Formula	Symmetry	Theory	Remark	Result
ScRuAl$_2$	P2$_1$/m, no. 11	r2SCAN	-	absorptive part of the interband relative permittivity at 3 eV 16; absorptive part of the interband relative permittivity at 5 eV 7.7
Ra$_2$AmSbO$_6$	R$\bar{3}$m, no. 166	r2SCAN shifted to the HSE06 gap	-	refractive index perpendicular to the c axis at 589 nm 2.02; real part of the refractive index for E ∥ c at 589 nm 2.08
Y$_2$Mg$_2$Ru	I4/mmm, no. 139	r2SCAN	-	electronic density of states at the Fermi level N(E$_F$) 0.47 per eV per atom
Rb$_2$AmP$_4$O$_{12}$	I$\bar{4}$, no. 82	r2SCAN	-	rubidium electric field gradient (V$_{zz}$) -4.96 ×10²¹ V/m²; EFG asymmetry (Rb) 0.26; modulus of the rubidium nuclear quadrupole coupling e²Qq/h 16.0 MHz; highest NQR transition frequency for Rb 8.10 MHz; phosphorus electric field gradient (V$_{zz}$) -8.11 ×10²¹ V/m²; EFG asymmetry (P) 0.60
Ti$_4$VSi$_3$	I4/mcm, no. 140	r2SCAN	-	modulus of the vanadium nuclear quadrupole coupling e²Qq/h 4.34 MHz; highest NQR transition frequency for V 0.931 MHz
LaMgNiFeO6	Pc	r2SCAN+U	-	calculated band gap 0.00 eV
NaFe$_2$Cl$_6$	C2, no. 5	r2SCAN+U+rVV10	-	mean Bader basin volume V$_{Bader}$ of Na 9.0 Å^3; mean Bader basin volume V$_{Bader}$ of Fe 12.6 Å^3; mean Bader basin volume V$_{Bader}$ of Cl 33.0 Å^3
ZrNb$_2$Ga$_4$	I4/mmm, no. 139	r2SCAN	metallic, and in good metals electrons carry most of the heat	Pugh's ductility index (B/G) 1.67; longitudinal elastic wave velocity (v$_l$) 5.79 km/s; shear sound velocity 3.34 km/s; average sound velocity 3.71 km/s; Θ$_D$ 429 K; minimum lattice thermal conductivity 1.0 W/mK
Zr2Ni21B6	Fm-3m	r2SCAN	-	mean Bader basin volume V$_{Bader}$ of Zr 12.1 Å^3; mean Bader basin volume V$_{Bader}$ of Ni 10.6 Å^3; mean Bader basin volume V$_{Bader}$ of B 7.2 Å^3
MgNiP$_2$O$_7$	P2$_1$/c, no. 14	r2SCAN+U	-	net magnetization 0.00 Bohr magnetons per atom
RbV$_4$Cl$_{11}$	Pmma, no. 51	r2SCAN+U+rVV10	-	volume 23.4 Å^3/atom
Nb$_2$Si	Pnma, no. 62	r2SCAN	-	d$_{NN}$(Nb–Si) 2.56 angstrom